r²SCAN predicts that Ba6Sr4O [P-4] has a volume of 57.5 Å³ per atom.
r²SCAN+rVV10 predicts that Cs2OsO4Cl2 [P-4m2] has a density of 3.84 g/cm³, an energy above competing phases of 36 meV/atom and a cohesive energy of 4.26 eV/atom.